Calculated properties

gadolinium ruthenate in Fd-3m, no. 227 was studied in r²SCAN (remark: may be too low, without LO-TO splitting), where its maximum phonon frequency equals 691 cm-1.